DFT results

We ran PBE0-D3(BJ) on r2SCAN+rVV10 geometries on one H2O molecule in amorphous Sc2O3 (at one cell's lowest site, centred 1.58 Å from the nearest atom of the undisturbed glass, closest contact H to O 1.40 Å) (remark: not checked against measurements; a learned potential made the glass; bonds of the glass change; for the intact gas, which may also react with the glass) and found that its solution energy (from the free gas, negative if bound) is -0.42 eV.
We ran r2SCAN on r2SCAN+rVV10 geometries on one Kr atom in amorphous SiBCN with 8% H (modelled as Si28B24N54C8H10) (at one cell's lowest site, centred 2.99 Å from the nearest atom of the undisturbed glass, closest contact Kr to H 2.99 Å) (remark: not checked against measurements; the glass is a bond-switching model) and found that its solution energy (from the free gas, negative if bound) is 0.00 eV.
We ran RPBE on rescaled r2SCAN geometries on one carbon atom captured by a single vacancy in columbium in #229 (C adjacent to 6 Nb, including the cost of creating the vacancy, diamond as the carbon source) (remark: not checked against measurements) and found that its solution energy (without zero-point energy) is 1.38 eV.
We ran RPBE on r2SCAN geometries on interstitial Cu in Ta4N5 in I4/m (remark: not checked against measurements) and found that its solution energy (against bulk Cu) is 2.72 eV.
When F trapped at a vacancy in Pt in Fm-3m (F next to 12 Pt, including the vacancy's formation, F taken from HF with release of H2) is calculated with PBEsol on rescaled r2SCAN geometries (remark: not checked against measurements; run without spin, though r2SCAN would give the crystal moments), the solution energy (without zero-point energy) is 3.41 eV and the solution energy (with zero-point energy from r2SCAN) is 3.32 eV.
We ran RPBE on r2SCAN geometries on a Si atom occupying a N lattice site in tantalum heminitride in #162 (energetically preferred site among the inequivalent ones) (remark: not checked against measurements) and found that its solution energy (against bulk Si and N2) is 4.39 eV.
When an Sr atom inserted into amorphous Al₂O₃ (charge q = +2, EF − E_VBM = Eg/2, mean of the per-cell minimum-energy sites) is calculated with DD-PBE0 on r2SCAN geometries (remark: not checked against measurements; a learned potential made the glass), the solution energy (against a free Sr atom) is -5.30 eV.
When an W atom inserted into amorphous Ru₅₀Ta₅₀ (starting positions at the largest voids, after relaxation, mean over sites) is calculated with PBEsol on r2SCAN geometries (remark: not checked against measurements; a learned potential made the glass), the solution energy (against bulk W) is 0.87 eV.
We ran PBE0-D3(BJ) on r2SCAN+rVV10 geometries on one N2 molecule in amorphous Si₂₈B₆P₄O₇₅ (BPSG, 3 B : 2 P : 14 Si) (min.-energy site, 1 cell, d(center–nearest atom) = 3.05 Å in pristine glass, min. contact d(N···O) = 2.91 Å) (remark: not checked against measurements; the glass is a bond-switching model) and found that its solution energy (from the free gas, negative if bound) is -0.21 eV.
When an Ge atom inserted into amorphous Si₃N₄ (charge q = +1, EF − E_VBM = Eg/2, mean of the per-cell minimum-energy sites) is calculated with DD-PBE0 on r2SCAN geometries (remark: not checked against measurements; a learned potential made the glass; the guest binds to a flaw of the glass in some cells; charge or spin leaves the guest in some cells), the solution energy (against a free Ge atom) is -1.21 eV.
When an extra Sb atom in organosilicate glass (SiCOH) with two methyl groups to three Si (charge +2, Fermi level at mid-gap, mean over cells' lowest sites) is calculated with PBEsol on r2SCAN geometries (remark: not checked against measurements; the glass is a bond-switching model), the solution energy (against bulk Sb) is 5.48 eV and the solution energy (against a free Sb atom) is 2.38 eV.
We ran PBEsol on rescaled r2SCAN geometries on B trapped at a vacancy of Ti in TiAl in P4/mmm (B next to 4 Ti and 8 Al, including the vacancy's formation, B taken from α-rhombohedral B, removed Ti referred to the pure element) (remark: not checked against measurements; run without spin, though r2SCAN would give the crystal moments) and found that its solution energy (without zero-point energy) is 1.67 eV.